First-principles data

Crystal & Space group & Theory & Result \\
\hline
Ra2N2H & C2/c & r2SCAN meta-GGA & nearest neighbours (N–N) 1.29 Å; nearest neighbours (Ra–N) 2.61 Å; nearest neighbours (Ra–H) 3.08 Å \\
Pd$_{5}$Sr$_{2}$As$_{4}$ & Fmmm, #69 & r2SCAN meta-GGA & nearest neighbours (Pd–As) 2.49 Å; nearest neighbours (Sr–As) 3.38 Å \\